DFT results

Q: What does r2SCAN on r2SCAN+rVV10 geometries give for a slab model of the orthorhombic Pca21 Hf0.5Zr0.5O2 (110) surface (free-standing, 8 cation layers) ([001] polar axis, Hf and Zr on alternating atomic planes, pristine surfaces) (remark: not checked against measurements)?
A: The γ_surf (mean of both faces) is 1.72 J m-2, the energy difference E − Em (m: bulk monoclinic P21/c phase) is 550.0 meV per cation, the polymorph energy of the bulk from which the slab was cut, measured from the monoclinic (P21/c) bulk is 55.3 meV per cation and the magnitude of the vacuum-level offset between the two faces is 0.00 eV.

Task: estimate the r2SCAN+rVV10 result for a slab model of the orthorhombic Pca21 ZrO2 (111) surface (free-standing, 5 cation layers) (biaxially strained by +1.5%, positive and negative faces capped with OH⁻ and H⁺ respectively, 1 of each per 47 Å² cell, polar axis [001]) (remark: not checked against measurements).
Answer: γ_surf (mean of both faces, relative to the equally strained crystal and free H2O at 0 K) 1.24 J m-2, energy relative to the bulk monoclinic (P21/c) phase without strain and free H2O at 0 K 417.2 meV per cation, total energy of the uncleaved crystal at matching strain relative to that of undeformed monoclinic bulk (space group P21/c) 51.1 meV per cation and adsorption energy ΔE_ads of H2O on the bare slab, normalized per pair of surface charges added (negative if stabilizing) -2.154 eV

Task: estimate the r2SCAN on r2SCAN+rVV10 geometries result for a free-standing (111) film of 5 cation layers cut from cubic (Fm-3m) HfO2 (at -3% biaxial strain, bare, held to its symmetry) (remark: not checked against measurements; keeps its phase only while its symmetry is held).
Answer: γ_surf (mean of both faces, relative to the equally strained crystal) 0.77 J m-2, E_rel (ref. bulk m-phase, P21/c, at zero strain) 504.9 meV per cation and magnitude of the vacuum-level offset between the two faces 0.00 eV